We ran transition-state theory on r2SCAN+rVV10 (no better than guessing on published processes) on the initial uptake of tetraisopropoxohafnium with no inhibitor on bare Cu(111) versus β-Si3N4(0001) with 6.0 OH and 6.0 NH per nm² (precursor at 10 Pa) (remark: this method missed its lab check on sticking probabilities; first steps on ideal surfaces, not a film's selectivity; the slab has a lower form; this approach missed its lab check on selectivity; uptake on Cu(111) may be too high) and found that its log10(rate on Cu(111) / rate on hydroxylated Si3N4) at 350 °C is 0.0.